Simulation summary

When cubic CsCaBr3 (ε_[001] = -0.5%, uniaxial) is calculated with PBE0, the calculated band-gap energy is 6.4 eV.
When Ta2WZrSe8 in No. 156 is calculated with optB88-vdW, the formation energy is -0.8 eV atom⁻¹.
When La2OTeS in Ima2 is calculated with r²SCAN+D3(BJ), the mean clamped-ion dielectric constant is 6.787 and the polarization-averaged long-wavelength refractive index is 2.605.
When W10AgAu in No. 12 is calculated with r²SCAN, the incompressibility is 280 GPa.
When Ir2NiSi6 in No. 164 is calculated with r²SCAN, the volume per atom is 15 Å³/atom.
When LaCoPoO6 in P312 is calculated with HISS, the calculated band-gap energy is 3.7 eV.
When fluorite-type PtAl2 in Fm-3m (+2.4% uniaxial strain along [111], other dimensions held) is calculated with rev-vdW-DF2 (remark: without LO-TO splitting), the top zone-centre optical mode is 278 cm-1.
When MgLu3O in No. 47 (constrained to the MgSc3O lattice) is calculated with rVV10, the calculated band-gap energy is 0.0 eV.
When NaAgAl2S4 in I-4 (-1% biaxial strain in the (001) plane) is calculated with HSE, the volume per atom is 22 Å³/atom.
When MoAu2Cu in No. 123 is calculated with r²SCAN (remark: doubtful), the mean carrier speed at the Fermi energy is 4.536 10⁵ m/s.
We ran MACE-MPA-0 (machine-learned potential) on Cd2Zn2S3Se in No. 35 and found that its formation energy is -0.7 eV atom⁻¹.
When Hg4SSeTe2 in No. 121 (ε_[110] = +1.2%, uniaxial) is calculated with PET-OMat-S+D3(BJ) (machine-learned potential), the energy relative to the unstrained structure is 0.497 meV/atom and the uniaxial stress (tension positive) is 0.419 GPa.
When ZrTiZn4 in No. 216 (biaxially strained by +2.25% in the (001) plane) is calculated with HSE, the calculated band-gap energy is 0.0 eV.
When Cd2HgZnSe3S in No. 25 (biaxially strained by +2.4% in the (001) plane) is calculated with GGA-PBEsol, the lowest zone-centre optic mode frequency (negative when imaginary) is 27.71 cm-1.
We ran HSEsol on BiNO2F6 in No. 65 (at a pressure of 6 GPa) and found that its calculated Eg (direct) is 5.248 eV.
We ran GAM on VWRhPt in Pmmm and found that its volume per atom is 15 Å³/atom.